Simulation summary

Calculations on the surface reaction CCHCHCCCHO(ads) + O(ads) → CCHCHCCCO(ads) + OH(ads) on Rh(211) with harmonic transition-state theory on r2SCAN+rVV10//rev-vdW-DF2 (remark: the same calculation in rev-vdW-DF2 missed its lab check on barriers; the slab's lower magnetic state isn't used) yield a log10 of the forward rate coefficient in s⁻¹ per surface site at 200 °C, for unit coverages of the reactants of -0.5, a log10 of the forward rate coefficient in s⁻¹ per surface site at 300 °C, for unit coverages of the reactants of 1.9, a log10 of the forward rate coefficient in s⁻¹ per surface site at 400 °C, for unit coverages of the reactants of 3.5 and a log₁₀(k_−1/s⁻¹), reverse step, per site with θ = 1 for each reacting adsorbate, T = 300 °C of -0.3.

With harmonic transition-state theory on optB88-vdW//rev-vdW-DF2, we obtain for *HCOOH → *HCOO + *H on Mo(110) predosed with chlorine to 5.3 atoms nm⁻² (A = 1.12 nm²) (remark: the same calculation in rev-vdW-DF2 missed its lab check on clean surfaces' barriers; the barrier may be too high, as the path starts above the reactants' lowest state; the layer rearranges into a higher form than its reference, and a lower one may exist; any barrier to entering the layer is left out) a base-10 logarithm of the reaction probability per incident gas molecule at 300 °C, if not blocked by the layer of 0.0.

With LC-ωPBE-D3(BJ)/SMD//B3LYP-D4, we obtain for the aqueous cleavage of the Si-N bond of SiF3-N(SiH3)2 (a cluster model of silicon nitride) by water (helped by NH4⁺) (plus 3 explicit H2O, etchant conc. 1 M, proceeding associatively) (remark: this method missed its lab check; the change with temperature is unreliable; ωB97M-V's Si-N barriers are far below those from measured etch rates) a log10 of the Eyring rate constant per bond (s⁻¹) at 80 °C and 1 M etchant of 5.1.

With DD-r2SCAN, we obtain for a vacancy of O in α-quartz SiO2 [P3221] (net spin 0 μB at charge +2 and 1 μB at charge +1) (remark: one charge is never the lowest (negative U); one vibration describes it poorly; such values missed their lab check) a Huang–Rhys factor in charge state +2, starting from the geometry of charge state +1 of 71, an effective vibrational energy ħΩ of the charge +2 state along the +2/+1 configuration coordinate of 31 meV, a Huang–Rhys factor in charge state +1, starting from the geometry of charge state +2 of 66, an effective vibrational energy ħΩ of the charge +1 state along the +2/+1 configuration coordinate of 43 meV and a free-to-bound emission linewidth at 0 K (hole capture in charge state +1) of 0.74 eV.

With rev-vdW-DF2//r2SCAN+rVV10, we obtain for the etch step (*N)SiF3 + HF(g) + NH3(g) → *NH + NH3(g) + SiF4(g) (HF breaking the last Si-N back bond, with NH3 as the proton's relay; once the site has reacted with 2 HF; the site also has a dative bond to *NH2) on amorphous Si3N4 with 4.3 NH2 and 4.3 NH per nm² (at the Si that starts bonded to F at 1.61, F at 1.61, F at 1.63, N at 1.73 and N at 2.15 Å, whose 1.73 Å bond breaks, 1.16 nm² cell) (remark: not checked against measurements; one patch of a glass that a learned potential made; one site of one small amorphous model; the surface is metastable, as it has a lower form) a pre-reaction coadsorption energy of the two molecules (negative values indicate binding) of -1.33 eV.

Calculations on XeF₂ adsorbed on Ru(0001) precovered with 1 ML H in fcc hollows (intact molecule, surface coverage 0.99 nm^-2) with r2SCAN+rVV10 (remark: not checked against measurements; at best metastable, as a reacted form is lower in r2SCAN+rVV10) yield an energy of adsorption, negative when adsorption is favorable of -0.31 eV.

Calculations on O⁻ production by DEA to gas-phase POBr₂ with PBr₂ as the neutral fragment with ωB97M-V//ωB97X-D3(BJ) (remark: not checked against measurements) yield a thermochemical threshold E_th(0 K) of 3.34 eV.

Calculations on the gas-phase dissociation VMe4⁺ → VMe3 + CH3⁺ with ωB97M-V//ωB97X-D3(BJ) (remark: not checked against measurements) yield a 0 K dissociation energy of 4.69 eV.